Calculated properties

* ordered CdS0.25Se0.75 in Cm, under uniaxial strain of +1% in the [010] direction: Stillinger-Weber (force field) total energy per atom referenced to zero strain 0.715 meV/atom, uniaxial stress (+ tensile, − compressive) 0.843 GPa
* C2 K2 Pt1 in P-3m1, under uniaxial strain of +3% in the [11-20] direction: DFT-PBE total energy per atom referenced to zero strain 1.806 meV/atom, uniaxial stress (+ tensile, − compressive) 0.784 GPa
* Ge1 Sc2 Se2 Te2 in I-4m2, -3.6% equibiaxial strain in (001): DFT-PBE total energy per atom referenced to zero strain 33.50 meV/atom, average in-plane stress (tensile positive) -6.153 GPa
* bismuth sulfide (Bi2S3), atomically thin sheet, biaxially strained in plane by +1%: PET-MAD-S 1.6 (machine-learned potential) total energy per atom referenced to zero strain 1.455 meV/atom, mean normal membrane stress (tension positive) 0.811 N/m
* Pd1 S1 Se1 in Pca21, +2% equibiaxial strain in (001), other strain components zero: rev-vdW-DF2 total energy per atom referenced to zero strain 9.905 meV/atom, average in-plane stress (tensile positive) 3.876 GPa
* Cd2 I1 P1 in R3m, -1.5% equibiaxial strain in (0001): DFT (LDA) total energy per atom referenced to zero strain 4.678 meV/atom, average in-plane stress (tensile positive) -1.713 GPa
* As1 S1 Sb1 Te2, atomically thin sheet, biaxially strained in plane by -1.5%: PET-MAD-S 1.6 (machine-learned potential) total energy per atom referenced to zero strain 3.157 meV/atom, mean normal membrane stress (tension positive) -1.198 N/m
* Cd1 Mn5 Se1 in P4/mmm, +0.8% equibiaxial strain in (001): PET-OMat-S (machine-learned potential) total energy per atom referenced to zero strain 0.744 meV/atom, average in-plane stress (tensile positive) 0.899 GPa
* Ge4 Se4 Sn3 Te3 in R3m, +2.4% equibiaxial strain in (0001), other strain components zero: SevenNet-0 (machine-learned potential) total energy per atom referenced to zero strain 9.306 meV/atom, average in-plane stress (tensile positive) 2.100 GPa
* c-boron phosphide, under uniaxial strain of +3% in the [111] direction: PBE+D3(BJ) total energy per atom referenced to zero strain 12.83 meV/atom, uniaxial stress (+ tensile, − compressive) 11.83 GPa
* sodium molybdate (Na2MoO4) in Fd-3m, -0.75% equibiaxial strain in (111): DFT-PBE total energy per atom referenced to zero strain 0.572 meV/atom, average in-plane stress (tensile positive) -0.705 GPa
* Al1 As1 Bi1 Ga1 in Pmm2, under uniaxial strain of +1% in the [001] direction: DFT-PBE total energy per atom referenced to zero strain 0.443 meV/atom, uniaxial stress (+ tensile, − compressive) 0.560 GPa
* MgScGaO4 in R3m, +1.5% uniaxial strain along [0001]: DFT-PBE total energy per atom referenced to zero strain 1.286 meV/atom, uniaxial stress (+ tensile, − compressive) 2.481 GPa
* ordered Sn0.4Ge0.6 in Cm, +2.25% equibiaxial strain in (001): PET-MAD-S 1.6 (machine-learned potential) total energy per atom referenced to zero strain 7.740 meV/atom, average in-plane stress (tensile positive) 1.951 GPa
* 4H-silicon carbide, uniaxial ε_[0001] = -2.4%, ε_⊥ = 0: DFT-PBEsol total energy per atom referenced to zero strain 10.54 meV/atom, uniaxial stress (+ tensile, − compressive) -13.70 GPa
* ordered Ge0.5Si2.5N4 in Pm, +1% equibiaxial strain in (010), other strain components zero: DFT-PBEsol total energy per atom referenced to zero strain 3.628 meV/atom, average in-plane stress (tensile positive) 5.529 GPa